Computed values

| crystal | symmetry | case | theory | remark | initial-state E_B(defective) − E_B(pristine) for Hf 4f, averaged over 2 atoms 2.6 Å from the defect center [eV] | initial-state E_B(defective) − E_B(pristine) for Hf 4f, averaged over 2 atoms 3.0 Å from the defect center [eV] | initial-state E_B(defective) − E_B(pristine) for Hf 4f, averaged over 2 atoms 3.3 Å from the defect center [eV] |
|---|---|---|---|---|---|---|---|
| monoclinic HfO2 | P21/c | interstitial Rh, charge +3 | r2SCAN meta-GGA | such values missed their lab check, which had only other elements; the frozen core may make Hf's shifts 10 to 20% too large | 0.60 | 0.78 | 0.56 |